Computed values

r2SCAN on HSE06 geometries gives a Nb(Zr)-Si(Zr) pair in monoclinic zirconium oxide (charge 0, spin 1/2, about C1 symmetry, nucleus: Zr with 7 O at 2.03 to 2.31 Å, 3.94 Å from the atom with the most spin) (remark: hardly checked against measurements for such a metal; the isotropic part is numerically unsure by about 3 MHz; the isotropic part lacks core polarization; in a test radical the isotropic part was over 25% off the all-electron value) an isotropic ⁹¹Zr hyperfine coupling a of -5.44 MHz.

r2SCAN on HSE06 geometries predicts that a F(O)-La(Zr) pair in HfZrO4 (HZO) [Pc] (polar orthorhombic phase, Hf and Zr in alternate (001) planes, charge +1, spin 1/2, on the O site with 2 Hf and 1 Zr at a mean 2.11 Å, about C1 symmetry, nucleus: Zr with 7 O at 2.02 to 2.29 Å, 2.12 Å from the atom with the most spin) (remark: a lower, rearranged state exists; the isotropic part is numerically unsure by about 3 MHz; the isotropic part lacks core polarization; in a test radical the isotropic part was over 25% off the all-electron value) has an isotropic ⁹¹Zr hyperfine coupling a of 12.9 MHz.